Compound	Symmetry	Case	Method	Remark	Result
gaseous ZnClBr	-	name: bromochlorozinc	r²SCAN-D4//ωB97X-D3(BJ)	not checked against measurements	adiabatic IP 10.69 eV; EA (vertical) 0.39 eV; adiabatic electron affinity (AEA) 1.26 eV; vertical photodetachment energy of the anion 2.49 eV
otherwise H-terminated Si(001)-(2×1)	-	reaction SiCl4(g) → SiCl3* + Cl* (dissociative adsorption; SiCl3 goes to the Ge atom and Cl to the Si atom) at the two atoms of one dimer (bare Si and bare Ge), cell cross-section 2.36 nm² parallel to the surface	r²SCAN+rVV10	not checked against measurements	adsorption energy prior to reaction, negative for binding -0.40 eV; energy of the product relative to the separated reactants -2.36 eV
dissociation of adsorbed Ru(acac)3 into adsorbed Ru(acac)2 and adsorbed acac on Ru(10-15)	-	acac: acetylacetonate	optB88-vdW//rev-vdW-DF2	the same calculation in rev-vdW-DF2 missed its lab check; the barrier may be too low, as DFT didn't follow the whole path; the barrier may be far too high, as the path may not begin at the reactant's lowest pose	reaction barrier measured from the adsorbed reactant 0.75 eV; saddle-point energy with respect to the gaseous reactant -4.88 eV
in-layer O interstitial defect in free-standing ML 2H-MoS2	-	-	r²SCAN+rVV10	the same atoms are lower as another defect; not checked against measurements	E_f(q = 0), O2 gas reference 1.05 eV
HfO2:Al (Pca2₁, 6.25% cation-site substitution, 1.56% of O sites vacant for charge balance)	-	epitaxially strained to the (001) plane of the polar phase at 0% biaxial strain, in its own lowest-energy orientation, single Hf30Al2O63 SQS	DFT (r2SCAN)	not checked against measurements	film energy relative to the polar orthorhombic phase (Pca2_1) film 0.0 meV per formula unit
amorphous SiO2 surface with an OH density of 4.1 nm⁻²	-	H2 adsorbed on a full inhibitor layer of hexamethyldisilazane (bound by SiMe3(NHSiMe3) + H* → SiC3H9* + SiC3H11N; 2.8 per nm²), cell footprint 1.45 nm²	r²SCAN+rVV10	one patch of a glass that a learned potential made; the slab has a lower form	minimum adsorbate–surface H–H distance 2.63 Å; total Bader charge of the adsorbed molecule 0.00 e
slab model of the antipolar orthorhombic Pbca HfO2 (100) surface (free-standing, 6 cation layers)	-	top and bottom surfaces each with 1 H2O added per 26 Å², Miller indices of the 10.0 × 5.2 × 5.0 Å cell	one-shot HSE06 on r²SCAN+rVV10 orbitals and geometries	not checked against measurements; sensitive to the arrangement of H; the k-mesh can miss a band edge	ionization energy averaged over both surfaces 7.60 eV; electron affinity averaged over both surfaces 1.56 eV; calculated E_g (counting any surface states) 6.04 eV
gas-phase ion-pair formation e⁻ + IrCp(CO)(NMe3) → IrCp(CO)⁻ + NMe3⁺ + e⁻	-	-	PBE0-D3(BJ)//ωB97X-D3(BJ)	not checked against measurements	thermodynamic threshold (T = 0 K) 7.67 eV
bcc Mo(110) / 7.1 F atoms per nm² / bcc W(110) junction	-	stacking listed from the bottom, up to 0.3% strain, close-packed rows aligned	DFT-PBEsol	the same calculation in r2SCAN missed its lab check; an idealized interface	work of separation at the weakest cut 2.48 J m-2
Al	#225	pair of substitutional cobalt (replacing aluminum) and interstitial oxygen atoms, cell with 108 lattice sites, defect–defect distance 4.41 Å, 1 bridging host atom, O 4-fold coordinated to Al	DFT (r2SCAN)	not checked against measurements; too high if the lone guest has a lower state with a moment; may not be converged with the k-mesh	binding energy E_b (positive values indicate an attractive interaction) 0.011 eV
reaction 3 Mo(C6H6)2(g) + 6 SiH2Cl2(g) → Mo3Si(s) + 6 C6H6(g) + SiCl4(g) + 4 SiCl2(g) + 6 H2(g)	-	-	rev-vdW-DF2	this method missed its lab check, putting depositions too far uphill	electronic energy of reaction -0.34 eV; free energy change of the reaction at 200 °C, 1 bar of each gas -5.97 eV; free energy change of the reaction at 300 °C, 1 bar of each gas -7.06 eV; free energy change of the reaction at 400 °C, 1 bar of each gas -8.15 eV
Si(CH3)(OH)2-OSiH3 + H2O reaction (aqueous, NH3-assisted, Si-O cleavage, low-k OSG cluster model)	-	3 additional explicit water molecules, 1 M etchant, associative mechanism	ωB97M-V/SMD//B3LYP-D4	this method missed its lab check	gas-phase electronic energy term in the Gibbs free energy barrier ΔG‡ at 25 °C -8.3 kJ mol⁻¹; continuum solvation contribution to ΔG‡ at 25 °C 3.4 kJ mol⁻¹; ΔZPE‡ at 25 °C 15.8 kJ mol⁻¹; thermal enthalpy contribution to the Gibbs free energy of activation at 25 °C -4.3 kJ mol⁻¹; −TΔ‡S (25 °C) 63.2 kJ mol⁻¹